According to r²SCAN molecular dynamics, one impact of a neutral 25 eV Ar atom on Si(111) surface terminated by one H per top-layer Si, after replacement of 5.2 per nm² of the H by Br (0° incidence, line of flight 0.73 Å from Br located 2.2 Å above the top and 0.72 Å from Si located at the top, surface temperature 0 K) (remark: one trajectory, not a mean) has a maximum depth d_max of Ar below the topmost host atom (negative above it) of -3.29 Å, a projectile–Br distance of closest approach of 1.64 Å, an energy of the most energetic Si recoil in the target of 4.23 eV, an energy of the most energetic H recoil in the target of 0.04 eV and an energy of the most energetic Br recoil in the target of 11.49 eV.